At the HSE06 level, neutral V_Cl in tetragonal RbCl₂F (P4/mmm) (supercell size: 32 atoms) shows an average outward movement of the atoms coordinating the defect site of 0.313 Å and a maximum change in position of a host atom of 0.313 Å.
At the HSE06 level, neutral Na_Cu in hexagonal NaCuS (P6₃/mmc) (supercell size: 24 atoms) shows an average outward movement of the atoms coordinating the defect site of 0.144 Å and a maximum change in position of a host atom of 0.144 Å.
According to r2SCAN, neutral V_Ge in orthorhombic TlGeI₃ (Pnma) (supercell size: 40 atoms) has an average outward movement of the atoms coordinating the defect site of 0.066 Å and a maximum change in position of a host atom of 0.350 Å.
According to r2SCAN, neutral Ti_Zr in hexagonal Zr₂Ti₃Al (P6̄2c) (supercell size: 36 atoms) has an average outward movement of the atoms coordinating the defect site of -0.038 Å and a maximum change in position of a host atom of 0.073 Å.
According to r2SCAN, neutral Nb_Ti in tetragonal TiNbCo₅Al (P4/mmm) (supercell size: 32 atoms) has an average outward movement of the atoms coordinating the defect site of 0.018 Å and a maximum change in position of a host atom of 0.024 Å.
According to r2SCAN, neutral V_Fe (site 4 of 5) in orthorhombic Fe₈Pt₃Ni (Pmmm) (supercell size: 48 atoms) has an average outward movement of the atoms coordinating the defect site of -0.050 Å and a maximum change in position of a host atom of 0.113 Å.
At the r2SCAN level, a neutral Mo vacancy (site 2 of 2) in MoRuRhCo (Pm) (32-atom cell) shows an average outward movement of the atoms coordinating the defect site of -0.039 Å and a maximum change in position of a host atom of 0.089 Å.
According to r2SCAN, neutral V_Mo (14-fold site) in tetragonal Mo₃Si₄ (I4/mmm) (supercell size: 35 atoms) has an average outward movement of the atoms coordinating the defect site of -0.041 Å and a maximum change in position of a host atom of 0.136 Å.
At the r2SCAN level, a neutral Ca-on-Al antisite in Ca2RhAl3 (R-3m) (24-atom cell) shows an average outward movement of the atoms coordinating the defect site of 0.123 Å and a maximum change in position of a host atom of 0.128 Å.
According to r2SCAN, neutral W_Mo (site 1 of 2) in monoclinic TaWMo₂N₄ (C2) (supercell size: 24 atoms) has an average outward movement of the atoms coordinating the defect site of -0.030 Å and a maximum change in position of a host atom of 0.035 Å.
At the r2SCAN level, neutral V_Y (site 1 of 2) in monoclinic Y₂Sc₃AlN₆ (Pm) (supercell size: 24 atoms) shows an average outward movement of the atoms coordinating the defect site of 0.114 Å and a maximum change in position of a host atom of 0.198 Å.
According to r2SCAN, a neutral Te vacancy (4-fold site) in Cd2HgTe3 (C2) (24-atom cell) has an average outward movement of the atoms coordinating the defect site of 0.326 Å and a maximum change in position of a host atom of 0.973 Å.
According to r2SCAN, a neutral Cu vacancy in AgCu2Zn3 (P4/mmm) (24-atom cell) has an average outward movement of the atoms coordinating the defect site of -0.051 Å and a maximum change in position of a host atom of 0.102 Å.
At the r2SCAN level, a neutral N vacancy (next to 2 Ga and 4 Sc) in ScGaN2 (C2/m) (32-atom cell) shows an average outward movement of the atoms coordinating the defect site of 0.011 Å and a maximum change in position of a host atom of 0.109 Å.
According to r2SCAN, neutral V_H (site 2 of 3) in tetragonal RbKMg₂H₆ (P4/mmm) (supercell size: 40 atoms) has an average outward movement of the atoms coordinating the defect site of 0.020 Å and a maximum change in position of a host atom of 0.030 Å.
According to HSE06, neutral V_Se (site 1 of 2) in trigonal Cd₅ZnSe₂Te₄ (P3m1) (supercell size: 48 atoms) has an average outward movement of the atoms coordinating the defect site of -0.222 Å and a maximum change in position of a host atom of 0.881 Å.
At the r2SCAN level, neutral V_Cu (site 3 of 5) in orthorhombic AgCu₉ (Cmmm) (supercell size: 50 atoms) shows an average outward movement of the atoms coordinating the defect site of -0.022 Å and a maximum change in position of a host atom of 0.098 Å.
At the r2SCAN level, neutral V_Te (site 1 of 3) in trigonal SnGeSeTe (P3m1) (supercell size: 48 atoms) shows an average outward movement of the atoms coordinating the defect site of -0.162 Å and a maximum change in position of a host atom of 0.277 Å.
According to r2SCAN, a neutral Sr vacancy in SrAuF4 (I4/mcm) (24-atom cell) has an average outward movement of the atoms coordinating the defect site of 0.240 Å and a maximum change in position of a host atom of 0.300 Å.
At the r2SCAN level, neutral V_Co in tetragonal SrCoSi (P4/nmm) (supercell size: 24 atoms) shows an average outward movement of the atoms coordinating the defect site of -0.258 Å and a maximum change in position of a host atom of 0.304 Å.
At the r2SCAN level, neutral Hf_Ir in hexagonal HfIr₃B₄ (P6₃/m) (supercell size: 32 atoms) shows an average outward movement of the atoms coordinating the defect site of 0.057 Å and a maximum change in position of a host atom of 0.265 Å.
At the HSE06 level, neutral V_Te (site 1 of 5) in rhombohedral Mg₄CdTe₅ (R3m) (supercell size: 30 atoms) shows an average outward movement of the atoms coordinating the defect site of -0.296 Å and a maximum change in position of a host atom of 1.052 Å.
At the r2SCAN level, neutral V_P in trigonal BaAlP₂O₈ (P3̄m1) (supercell size: 36 atoms) shows an average outward movement of the atoms coordinating the defect site of -0.575 Å and a maximum change in position of a host atom of 1.291 Å.
At the r2SCAN level, neutral In_Sc (site 2 of 2) in monoclinic Sc₂In₃GaN₆ (Pm) (supercell size: 24 atoms) shows an average outward movement of the atoms coordinating the defect site of 0.034 Å and a maximum change in position of a host atom of 0.053 Å.